Calculated properties

HSE06 ΔSCF on r2SCAN+rVV10 geometries predicts that a surface Si atom (bonded to 4 O, and to N of the adsorbate; 1.0 Å below the adsorbate-free surface's top heavy atom) beside intact adsorbed Sn(NMe2)4 on SiO2 (amorphous, dried, strained and exposed Si, free OH: 1.4/nm²) (coverage 0.69 per nm²) (remark: its lab check passed, but had no case like this; one small patch, and a learned potential made the glass; the surface is metastable, as it has a lower form) has a binding energy E_b of the silicon 2p3/2 level with respect to the vacuum level of the surface without adsorbates (calibrated to one measured line) of 108.65 eV and a Si 2p3/2 chemical shift referenced to the substrate's own Si 2p3/2 line of -0.20 eV.

LAK + Landauer transport gives W at the Σ3 (111)[1-10] symmetric tilt grain boundary (coherent twin) in fcc Ir (substituting for Ir, 3.12 solute atoms per nm²) (remark: the same calculation in r2SCAN missed its lab check on pure metals' clean boundaries; may not be converged) an added area-specific resistance vs. the undoped boundary of 0.202 fΩ m², an ASR (area-specific resistance) of 0.302 fΩ m², a mean electron reflection probability of 35.9 % and an area-normalised Landauer conductance, G/A of 1.190 ×10¹⁵ S/m².

DFT (r2SCAN) gives interstitial oxygen in amorphous indium gallium oxide (In:Ga = 1:2) (at a site where it rests at charge 0 as a peroxide ion, with O bonded to Ga at 1.91 Å, Ga at 1.94 Å, and O bonded to Ga at 1.99 Å, Ga at 2.03 Å) (remark: a learned potential made the glass; not checked against measurements, and a related check on crystals missed; a single hole may be bound too weakly; one site in one model; includes a lasting rearrangement of the glass) a (−/0) defect level below the bottom of the conduction band of 0.75 eV and a (−/0) defect level above the top of the valence band of 1.11 eV.

DFT (PBEsol) gives the band of the O-H stretch of OH bonded to Hf (one mode per cell) at the reacting site before the step O-H* + SiMe3(NMe2) → O-SiMe3* + HNMe2 on amorphous HfO2 with 6.7 OH per nm² (1.2 nm² cell) (remark: not checked against measurements; one small patch, and a learned potential made the glass) an IR band intensity per simulation cell (electric field along the surface normal) of 6.1 km/mol.

rev-vdW-DF2 gives the dissociation of adsorbed SiHN(CH3)2 into adsorbed N(CH3)2 and SiH on Ni/Si-terminated NiSi(010) (lattice parameters b < a < c) a N-Si bond length in the transition state (breaking bond) of 2.67 Å, a magnitude of the imaginary frequency at the transition state in the rigid-slab approximation of 124 1/cm, a net Bader charge on the adsorbate in the activated complex of -0.42 e and a ZPE difference between transition state and initial state of -0.05 eV.

r2SCAN+rVV10//rev-vdW-DF2 predicts that the reaction Rh(acac)(cod)* → Rh(cod)* + acac* on Rh(211) precovered with 5.6 Al per nm² (1.78 nm² cell, acac: acetylacetonate, cod: 1,5-cyclooctadiene) (remark: the same calculation in rev-vdW-DF2 missed its lab check on clean surfaces' barriers; it may split as it lands; no saddle was found on the path; the slab's lower magnetic state isn't used; the top lies below the separated reactants or products) has a top of the proposed energy profile, referenced to the adsorbed reactant of -0.01 eV.

DFT (r2SCAN) predicts that W on In's site next to Zn on Ga's site in InGaZnO4 (space group P2/m) (with its cations ordered, on the In site with 6 O neighbours at a mean 2.19 Å, net spin 0 μB at charge +2 and 1 μB at charge +1) (remark: such values missed their lab check) has a relaxation energy in charge state +2, from the equilibrium geometry of charge state +1 of 0.94 eV, a Huang–Rhys factor in charge state +2, starting from the geometry of charge state +1 of 44, an effective vibrational quantum ħΩ at charge +2 along the generalized coordinate Q between charge states +2 and +1 of 17 meV, an effective vibrational quantum ħΩ at charge +1 along the generalized coordinate Q between charge states +2 and +1 of 16 meV and a PL band width W(0 K) for hole capture by the +1 state of 0.35 eV.

optB88-vdW//rev-vdW-DF2 predicts that the reaction Al(N(CH3)2)(CH3O)* → Al(CH3O)* + N(CH3)2* on Al-terminated D023-ZrAl3(110) (remark: this method puts whole depositions too far uphill) has a ΔE_rxn (species adsorbed separately) of 0.04 eV.

r2SCAN+rVV10 predicts that GaN(0001), with OH on three in four of the top Ga atoms and H2O on the rest, after replacing 8.6 OH per nm² by Br (1.05 nm² cell) (remark: a rebuilt layer, which a real surface needn't reach; the polar slab has an unscreened field; the starting surface has a lower form) has a number of cleaved back bonds in the supercell of 6.

HISS gives a vacancy of Ge in alpha-quartz GeO2 (space group P3121) (net spin 0 μB at charge 0 and 1 μB at charge -1, in a metastable form at charge 0) (remark: it has rearranged away from the named sites; one charge is never the lowest (negative U)) a mass-weighted atomic displacement between the relaxed 0 and -1 charge states of 19.30 amu^½ Å and a ΔR_max between charge states 0 and -1 of 1.74 Å.

r2SCAN+rVV10 on r2SCAN geometries predicts that decohesion between adjacent (100) planes in AlN (space group No. 216) (with a stepped cut in a cell of 6.18 × 6.18 Å) (remark: not checked against measurements; may depend on the slab's thickness) has a work of cleavage into two relaxed surfaces with the energetically most favourable structure found at the r2SCAN level of 8.40 J m⁻².

HSE06-D3(BJ)//r2SCAN+rVV10 gives a neutral Se atom on P's site in H-covered GaP(001)-2×2 (one H on each dimer, 1.18 nm² cell) (remark: r2SCAN+rVV10 missed its lab check; includes a rearrangement of the surface; its electronic state is in doubt) a segregation energy from the ninth atomic layer to the top atomic layer (a covered site) (negative if favourable) of -0.59 eV and a segregation energy from the ninth atomic layer to the top atomic layer (a threefold site next to one anion) (negative if favourable) of -1.18 eV.

rev-vdW-DF2 gives an ordered monolayer of the alcohol C12H26O (R-OH → RO* + H*, R = dodecyl, H* on a surface anion) on bare monoclinic ZrO2(001) (remark: this kind of calculation missed its lab check; at one density or more, includes a rearrangement of the surface) an optimal packing density in terms of energy per molecule, comparing 2.48 and 3.73 of 3.73 molecules/nm².

DFT (r2SCAN) predicts that an ordered alloy with Te substituting for 1 of 16 Si atoms in Si (space group No. 227) (neutral Si15Te cell of symmetry R3m, in shear on (111) along [11-2], other stresses relaxed) (remark: not checked against measurements; another distortion may set in much earlier; the structure may change to another form before the highest stress; the cell distorts with no load, and only one orientation of that was followed; a metastable form, as the cell has a lower one with no load; earlier instabilities weren't tested; the guest probably rearranges at a first, lower peak) has an ideal shear strength (a later, higher peak of the true stress) of 7.63 GPa.

DFT (r2SCAN) gives an In atom (bonded to 4 O; 3.70 Å from the defect) at an O vacancy holding one H (charge -1; as H on metal; the missing O was bonded to 2 Ga and 1 Zn; nearest metals Ga at 1.5 Å, Ga at 1.7 Å, Zn at 2.3 Å, Ga at 3.2 Å and Ga at 3.3 Å) in amorphous In-Ga-Zn oxide (In:Ga:Zn = 1:3:2) (remark: such values missed their lab check, which had only other elements; a learned potential made the glass; metals trap two of the electrons, and in HSE06 such forms are almost never as stable as charge +1) a C_Q(¹¹⁵In) of -159 MHz and an EFG tensor asymmetry of 0.58.

optB88-vdW//rev-vdW-DF2 predicts that the reaction Co(iPr-amd)2(g) → Co(s) + 3/2 HiPr-amd(g) + 1/2 CH3CH(CH3)NCCH2(g) + 1/2 CH3CN(g) + 1/4 C2H4(g) (HiPr-amd: N,N'-diisopropylacetamidine, iPr-amd: N,N'-diisopropylacetamidinate) (remark: this method missed its lab check, putting depositions too far uphill) has an electronic energy of reaction of 0.33 eV, a reaction Gibbs energy at 200 °C with all gaseous species at partial pressures of 1 bar of -1.38 eV, a reaction Gibbs energy at 300 °C with all gaseous species at partial pressures of 1 bar of -1.70 eV and a reaction Gibbs energy at 400 °C with all gaseous species at partial pressures of 1 bar of -2.03 eV.

DFT (PBEsol) gives Si transport along the (11-24)/[1-100] symmetric tilt grain boundary in hexagonal close-packed Ru (remark: the same calculation in r2SCAN missed its lab check) a segregation energy relative to the most stable site in bulk Ru (negative = favourable) of -1.16 eV.

PBEsol on HSE06 geometries gives Mo_Si in 4H-SiC (4H polytype, charge 0, spin 1, on the quasi-cubic site of Si, about C3v symmetry, nucleus: Si with 4 C at 1.86 to 1.89 Å, 3.12 Å from the atom with the most spin, mean of 9 alike) (remark: the isotropic part lacks core polarization) a ²⁹Si isotropic hyperfine coupling constant of -27.0 MHz and a b(²⁹Si) (A∥ = a + 2b) of -1.54 MHz.

r2SCAN with half a core hole gives an O atom (neighbours In at 2.18 Å (which has 6 O), In at 2.23 Å (5 O), In at 2.28 Å (6 O), In at 2.29 Å (6 O)) in amorphous In-Zn oxide (In:Zn = 5:1) (defect-free, quenched sample 5, 1 eV broadening, energy scale calibrated to ZnO's measured peak) (remark: not checked against measurements; a learned potential made the glass) an O K-edge XANES peak height (absolute cross section, peak 1 of 3) of 1.22 Mb, an absolute height of the 2nd of 3 peaks in the oxygen K-edge absorption spectrum of 0.89 Mb and a peak absorption cross section σ_peak at the oxygen K edge (3rd peak out of 3) of 0.45 Mb.

B2GP-PLYP-D3(BJ)//ωB97X-D3(BJ) gives the gas-phase dissociative electron attachment e⁻ + Ti(OMe)4(NHMe2) → Ti(OMe)3(NHMe2) + OCH3⁻ (remark: not checked against measurements) a thermochemical threshold at 0 K of 2.53 eV.

ωB97M-V//r2SCAN+rVV10 gives GaMe3 adsorbed on chlorinated α-Al2O3(0001), with 5.1 terminal Cl and 5.1 bridging OH per nm² (coverage 0.73 per nm², intact) (remark: not checked against measurements) an adsorption energy E_ads (negative = exothermic) of -0.47 eV.

HISS gives an O vacancy with added H and F near the interface of SiO2 on the polar faces of 4H-SiC (0.9 Å into the amorphous SiO2 from interface 1, the Si face, (0001), of 4H-SiC against SiO2) (remark: one site in one model; a metastable level in HSE06; the same calculation in HSE06 missed its lab check) a thermodynamic transition level ε(+2/+1) relative to the 4H-SiC valence band maximum of 2.68 eV.

HSE06 on r2SCAN geometries gives an O atom (of a hydroxyl; neighbours In at 2.19 Å (which has 6 O), In at 2.24 Å (6 O), In at 2.48 Å (6 O); H at 0.979 Å; 0.98 Å from the defect) at interstitial H (charge +1; as a hydroxyl; nearest metals In at 2.5 Å, In at 2.7 Å, In at 2.9 Å, In at 3.0 Å and In at 3.1 Å) in amorphous indium gallium oxide with an atomic In:Ga ratio of 3:1 (remark: such values missed their lab check; a learned potential made the glass) an oxygen-17 quadrupolar coupling C_Q of -5.73 MHz and an EFG tensor asymmetry of 0.65.

PBEsol ΔSCF on r2SCAN+rVV10 geometries gives an O atom (bonded to H and P; donating an H bond to O; O-P 1.57 Å) of intact adsorbed BuPO3H2 on TiO2(001) (anatase, hydroxylated, terminal OH at 4.7 nm⁻²) (coverage 0.78 per nm²) (remark: its lab check passed, but had no case like this; the real surface's full reconstruction is left out) a binding energy E_b of the oxygen 1s level with respect to the vacuum level of the surface without adsorbates (calibrated to one measured line) of 538.39 eV and an O 1s chemical shift referenced to the substrate's own O 1s line of 2.71 eV.

r2SCAN on r2SCAN+rVV10 geometries predicts that an O atom (bonded to Mo, and to C of the surface) of intact adsorbed MoO2Cl2 on clean diamond(100)-(2×1) surface with symmetric dimers (coverage 0.99 per nm²) (remark: partly dissociated, with a bond stretched by over 18%) has a ground-state Bader charge of O of -1.07 e, a Bader charge on O in the core-hole state, including the charge of the hole of -0.67 e and a change in adsorbate Bader electron population from the ground state to the core-hole state (overestimates electron transfer) of 0.40.

LAK on r2SCAN geometries predicts that an O atom (bonded to 1 In and 3 Zn at 1.97 to 2.16 Å) (the lower in coupling of 2 such) in amorphous indium zinc oxide with an atomic In:Zn ratio of 1:2 (defect-free, quenched sample 4) (remark: such values missed their lab check; a learned potential made the glass) has an oxygen-17 quadrupolar coupling C_Q of -2.43 MHz.

rev-vdW-DF2 on r2SCAN+rVV10 geometries gives the reaction B-N + HBr → B-Br + H-N of one molecule with one B-N bond in non-crystalline sp² BN (mean over 2 typical bonds) (remark: barely checked against measurements; the glass is a bond-switching model; probably about 0.2 eV too low, to judge by coupled cluster on molecules; many such bonds gave no path; the molecule may have easier ways to react) an E(TS) − E(free molecule) − E(empty glass) of 2.35 eV and an activation energy E_a from the lowest-energy pre-reaction state at the bond of 2.10 eV.

RPBE//rev-vdW-DF2 predicts that the reaction Al(CH3)3* → Al(CH3)2* + CH3* on Al/Ni-terminated NiAl(110) precovered with 1.2 dmap per nm² (1.64 nm² cell, dmap: 1-dimethylamino-2-propoxide) (remark: counts from the reactant's rearranged layer; the top may be too high, as its layer is in a higher form than the reactant's; the search may have missed a lower arrangement of the layer) has a transition-state energy relative to the gas-phase reactant of 0.77 eV.

CCSD(T)//ωB97X-D3(BJ) predicts that the homogeneous gas-phase protolytic reaction between Al(C2H5)(NH2)2 and NH3 producing Al(NH2)3 and C2H6 (remark: the same calculation in ωB97M-V missed its lab check on activation energies) has an enthalpy of activation at 298 K (singlet pathway, from separated reactants) of 46.0 kJ mol⁻¹.

RPBE on rescaled r2SCAN geometries predicts that a freestanding 1.1-nm-thick (100)-oriented thin film of TaN (space group No. 225) (5 atomic layers, 300 K, current along [001]) (remark: not checked against measurements) has a ballistic-limit G/W (chemical potential shift Δμ = -0.2 eV) of 12.5 G₀/nm, a ballistic-limit G/W (chemical potential shift Δμ = -0.1 eV) of 12.7 G₀/nm, a ballistic-limit G/W (chemical potential shift Δμ = +0.1 eV) of 14.7 G₀/nm and a ballistic-limit G/W (chemical potential shift Δμ = +0.2 eV) of 14.4 G₀/nm.

r2SCAN on HSE06 geometries gives Ru_Ti in antiferrodistortive SrTiO3 (charge 0, spin 1, about C1 symmetry, nucleus: O with 1 Ti at 1.89 Å, 1 Ru at 2.00 Å and 3 Sr at 2.68 to 2.78 Å, 2.0 Å from the atom with the most spin) (remark: some of the distortion may be the host's own; in a test radical the isotropic part was over 25% off the all-electron value) an isotropic ¹⁷O hyperfine constant A_iso of -1.64 MHz and a ¹⁷O dipolar hyperfine coupling T (A∥ = a_iso + 2T) of -2.79 MHz.

TASK predicts that N on O's site near the interface of amorphous HfO2 on amorphous In3GaZn2O8 (2.6 Å into the amorphous In3GaZn2O8 from interface 1, at a site bonded to 3 In + 1 Zn) (remark: one site in one model; a metastable level in HSE06; the glass itself may hold the carrier; the same calculation in HSE06 missed its lab check) has a 0/-1 CTL referenced to the VBM of amorphous In3GaZn2O8 of 0.52 eV.